DFT results

ordered LiBa₀.₅Ca₀.₅H₃ (space group Fm3̄m, cubic) by MACE-MPA-0 (machine-learned potential) => G_VRH 49.10 GPa, polycrystalline Young's modulus (Hill) 112.4 GPa, maximum zone-centre vibrational frequency of the computational cell 1153 cm⁻¹, ν_H 0.144, v_L (polycrystal) 6.432 km/s, speed of sound (shear waves, polycrystal) 4.146 km/s
ordered Ba₀.₂₅Sr₀.₇₅F₂ (space group Pm3̄m, cubic) by PET-MAD-S 1.6+D3(BJ) (machine-learned potential) => G_VRH 34.80 GPa, polycrystalline Young's modulus (Hill) 89.66 GPa, maximum zone-centre vibrational frequency of the computational cell 357.8 cm⁻¹, energy of mixing ΔE_mix (reference states: BaF₂ and SrF₂, both in space group Fm3̄m) 14.37 meV per atom, ν_H 0.288, v_L (polycrystal) 5.090 km/s